Computed values

| crystal | symmetry | case | functional | static dielectric constant |
|---|---|---|---|---|
| LaMoN$_{3}$ | Pmc2$_{1}$, no. 26 | +1.6% uniaxial strain along [010], other dimensions held | r²SCAN | 130.8 |